DFT results

Ir3Co7 in P3m1, at a pressure of 5 GPa by PBEsol (remark: doubtful: the cell isn't fully relaxed) => magnetic moment per atom 0.81 Bohr magnetons per atom
Ta3Mo3N4 in P4mm, uniaxial strain ∥ [110]: +0.5% by r²SCAN => cell volume per atom 11.6 Å³/atom
Bi4Nb2Te5Se in P3m1 by PBE (remark: doubtful: it includes the strain energy of another functional's geometry) => formation enthalpy 0.00 eV per atom
Al3SbAs2 in P3m1, -4.5% biaxial (0001) strain at constant perpendicular cell length by MACE-MPA-0 (machine-learned potential) => elastic strain energy 57.46 meV per atom, average in-plane stress (σxx + σyy)/2 (tensile > 0) -8.955 GPa